Computed values

With rev-vdW-DF2, we obtain for Zr(CH3)Cl3 adsorbed on Al-terminated D023-ZrAl3(110) a Zr–H bond distance in the adsorbate of 2.30 angstrom and a length of the longest Zr-Cl bond within the adsorbed species of 2.56 angstrom.